With PBEsol+DMFT, we obtain for tetragonal ScCoBN [P4/nmm, tetragonal] a long-time d-shell moment in the paramagnet (maximum over sites) of 0.134 Bohr magnetons, a max. d-shell μ_inst of 1.411 Bohr magnetons and a mass enhancement factor of 1.322.